{"compound": "Cu2ZnSiO4", "space_group": "#12", "method": "SevenNet-l3i5 (machine-learned potential)", "remark": "without LO-TO splitting", "highest zone-center phonon frequency [cm⁻¹]": 754}
{"compound": "CrSnO4", "space_group": "#198", "system": "lattice parameters set to WSnO4 values", "method": "CHGNet 0.3.0 (machine-learned potential)", "remark": "without LO-TO splitting", "highest zone-center phonon frequency [cm⁻¹]": 911}